compound & symmetry & case & functional & remark & principal ²³Na hyperfine coupling constant (smallest in magnitude) [MHz] & ²³Na A-tensor eigenvalue with the second-largest absolute value [MHz] & principal component of the sodium-23 hyperfine interaction with the greatest magnitude [MHz] \\
\hline
alpha-quartz SiO2 & P3221 & Mg on Si's site next to interstitial Na, charge 0, spin 1/2, about C1 symmetry, nucleus: Na with 6 O at 2.19 to 2.46 Å, part of the defect, 2.46 Å from the atom with the most spin & HSE06 & the isotropic part lacks core polarization & -1.44 & -2.99 & -3.59 \\